- aluminum nitride (AlN), nickel on the aluminum site (Ni_Al), charge -2, spin 1/2, about Cs symmetry, nucleus: N with 3 Al at 1.82 Å and 1 Ni at 2.06 Å, 2.06 Å from the atom with the most spin: HSE06 principal ¹⁴N hyperfine value (smallest in size) 3.69 MHz, principal ¹⁴N hyperfine value (middle in size) 3.74 MHz, principal ¹⁴N hyperfine value (largest in size) 7.04 MHz, core-polarization part of the isotropic ¹⁴N hyperfine coupling -0.26 MHz
- h-BN (P63/mmc), Al on B's site next to B on N's site, at the measured lattice, charge +1, spin 1/2, about Cs symmetry, nucleus: N with 3 B at 1.51 Å and 1 Al at 1.99 Å, 3.87 Å from the atom with the most spin: HSE06 principal ¹⁴N hyperfine value (smallest in size) 2.31 MHz, principal ¹⁴N hyperfine value (middle in size) 2.34 MHz, principal ¹⁴N hyperfine value (largest in size) 4.38 MHz, core-polarization part of the isotropic ¹⁴N hyperfine coupling -0.54 MHz
- wurtzite GaN (P63mc), Zn on Ga's site next to interstitial F, charge -1, spin 1/2, about Cs symmetry, nucleus: N with 3 Ga at 1.89 to 1.94 Å, with the most spin: HSE06 principal ¹⁴N hyperfine value (smallest in size) -6.07 MHz, principal ¹⁴N hyperfine value (middle in size) -6.25 MHz, principal ¹⁴N hyperfine value (largest in size) 111 MHz, core-polarization part of the isotropic ¹⁴N hyperfine coupling -39.8 MHz